TaMo$_2$N$_3$ (P-3m1, trigonal), biaxial ε$_∥$ = +0.75%, (10-10) plane
functional: PET-OMat-S (machine-learned potential)
cell volume per atom: 10.4 Å^3/atom